We ran DFT-LDA on Sc4SbS3 (P63/mmc, hexagonal) and found that its density of electronic states g(E) within roughly 0.4 eV on either side of the Fermi level is 0.494 states/eV per atom. We ran r²SCAN+rVV10 on a neutral As vacancy (site 2 of 6) in In4Al3As6Sb (Cm) (42-atom cell, from the pure elements) (remark: doubtful: it includes the strain energy of another functional's geometry) and found that its defect formation energy is 3.06 eV. We ran r2SCAN meta-GGA on a (110)-oriented surface of WMn2Al (Fm-3m, cubic) (d_slab = 4.1 Å) and found that its density of electronic states g(E) within roughly 0.2 eV on either side of the Fermi level is 0.690 states/eV per atom, its spin polarization around the Fermi energy is -25.78 % and its maximum site-projected spin moment is 2.914 μ_B. When V3Ga2 (P4/mbm, tetragonal) is calculated with BEEF-vdW (remark: doubtful: it includes the strain energy of another functional's geometry), the formation energy is -0.09 eV atom⁻¹. We ran r²SCAN+D3(BJ) on the (11-20) surface of Ti2ZrMoC4 (R3m) (7.8 Å film) and found that its density of electronic states g(E) within roughly 0.2 eV on either side of the Fermi level is 0.338 states/eV per atom. We ran r2SCAN meta-GGA on a (100)-oriented surface of Pt2ZnGa2 (P4/mbm, tetragonal) (d_slab = 10.4 Å) and found that its surface energy σ is 1.54 J/m^2. We ran DFT-LDA on a (11-20)-oriented surface of CrAlF6 (R-3, rhombohedral) (d_slab = 7.4 Å) and found that its electron affinity (EA) is 7.10 eV. When germanium on the indium site (Ge_In) in Ca2Cu3InGa4 (P-4m2, tetragonal) (1 out of 4) is calculated with optPBE-vdW, the density of electronic states g(E) within roughly 0.4 eV on either side of the Fermi level is 0.382 states/eV per atom.